Calculations on HgCd2O3 (R-3m) with r2SCAN meta-GGA yield a formation energy from the elements of -1.0 eV/atom.
With r2SCAN+rVV10, we obtain for RaGeS3 (P2_1/c) a formation energy from the elements of -1.3 eV/atom.
With r2SCAN meta-GGA, we obtain for β-quartz-type aluminum arsenate a formation energy from the elements of -2.1 eV/atom. Measurements on AlAsO4 (P3121) find a formation enthalpy of -1431.1 kJ/mol, or -2.4721 eV/atom (298.15 K).
With r2SCAN meta-GGA, we obtain for La2AlGe6 (Amm2) (no spin) a formation energy from the elements of -0.4 eV/atom.
Calculations on calcium carbide (CaC2) (I4/mmm) with r2SCAN+rVV10 yield a formation energy from the elements of -0.1 eV/atom. In the lab, it shows a formation enthalpy of -59.8 kJ/mol (C11, 298 K).
Calculations on TcCoGa (I4mm) with r2SCAN meta-GGA yield a formation energy from the elements of -0.1 eV/atom.
Calculations on SrTiSi2O7 (Cmcm) with r2SCAN meta-GGA yield a formation energy from the elements of -3.2 eV/atom.
Calculations on Ti8W7 (P4_2/mnm) with r2SCAN meta-GGA yield a formation energy from the elements of 0.1 eV/atom.
Calculations on Ta3SiN4 (Pm-3m) with r2SCAN meta-GGA yield a formation energy from the elements of -0.5 eV/atom.
Calculations on monocalcium aluminate (CaAl2O4) (P2_1/m) with r2SCAN meta-GGA yield a formation energy from the elements of -3.3 eV/atom. When CaAl2O4 (P21/c) is measured, the formation enthalpy is -2326.3 kJ/mol (298.15 K).
With r2SCAN meta-GGA, we obtain for lead bismuth niobate (PbBi2Nb2O9) (Cmc2_1) a formation energy from the elements of -2.2 eV/atom.
Calculations on cubic perovskite BaNbO3 (Pm-3m) with r2SCAN meta-GGA yield a formation energy from the elements of -3.1 eV/atom.
Calculations on NbGe (P2_13) with r2SCAN meta-GGA yield a formation energy from the elements of -0.4 eV/atom.
With r2SCAN meta-GGA, we obtain for Zn3Se2S (Cc) a formation energy from the elements of -0.9 eV/atom.
With r2SCAN meta-GGA, we obtain for L21 ScCu2In a formation energy from the elements of -0.4 eV/atom.
With r2SCAN meta-GGA, we obtain for Ti5Te4 (I4/m) a formation energy from the elements of -0.8 eV/atom.